Simulation summary

clean Ir(111), surface Ir atom (bonded to 9 Ir, and to C of the adsorbate; 0.2 Å above the adsorbate-free surface's top heavy atom; one of 2 alike) beside the adsorbed product of the step ZnEt* → Zn* + Et* (earlier: ZnEt2 dissociates at its bond to Et), coverage 0.98 per nm² by r2SCAN on r2SCAN+rVV10 geometries (remark: the product may have lower forms) -> Bader effective charge of iridium in the ground state 0.07 e, Ir Bader charge (core-hole state, incl. hole charge) -0.11 e